First-principles data

An I atom (bonded to Ti, and to 3 Ir of the surface) of intact adsorbed TiI4 on bare Ir(111) (coverage 0.98 per nm²) was studied in PBEsol ΔSCF on r²SCAN+rVV10 geometries (remark: not checked against measurements; partly dissociated, with a bond stretched by over 18%; at best metastable, as a reacted form is lower), where its core-level I 3d5/2 binding-energy shift (relative to I bonded to Ti in gaseous titanium tetraiodide, after adding the adsorbate-free surface's work function) equals -0.64 eV.
Within r²SCAN ΔSCF on r²SCAN+rVV10 geometries, an I atom (bonded to Si, and to Ta of the surface; one of 2 alike) of intact adsorbed SiH2I2 on clean c-TaN(100) with a distorted structure (coverage 0.65 × 10¹⁴ cm⁻²) (remark: not checked against measurements; the thin slab distorts; the surface is metastable, as it has a lower form; the slab is probably too thin, so it may be 0.4 eV off; at best metastable, as a reacted form is lower) is found to have a core-level I 3d5/2 binding-energy shift (relative to I bonded to Si in gaseous SiH2I2, after adding the adsorbate-free surface's work function) of -2.96 eV, an initial-state part of the I 3d5/2 shift (relative to I bonded to Si in gaseous SiH2I2, after adding the adsorbate-free surface's work function) of -0.74 eV and a final-state (screening) part of the I 3d5/2 shift (relative to I bonded to Si in gaseous SiH2I2, after adding the adsorbate-free surface's work function) of -2.22 eV.
An I atom (bonded to 3 Rh of the surface) of reacted TiI4 (split into I3Ti (on Rh) and I (on Rh)) on pristine Rh(111) (coverage 1.01 × 10¹⁴ cm⁻²) was studied in RPBE ΔSCF on r²SCAN+rVV10 geometries (remark: not checked against measurements; other products may be lower), where its core-level I 3d5/2 binding-energy shift (relative to I bonded to Ti in gaseous titanium tetraiodide, after adding the adsorbate-free surface's work function) equals -1.35 eV.
An I atom (bonded to Si, and to Hf of the surface) of intact adsorbed SiI4 on hydroxylated monoclinic HfO2(-111), with 2.3 terminal OH and 2.3 bridging OH per nm² (coverage 0.76 per nm²) was studied in PBEsol ΔSCF on r²SCAN+rVV10 geometries (remark: not checked against measurements; partly dissociated, with a bond stretched by over 18%; at best metastable, as a reacted form is lower), where its core-level I 3d5/2 binding-energy shift (relative to I bonded to Si in gaseous SiI4) equals -1.69 eV.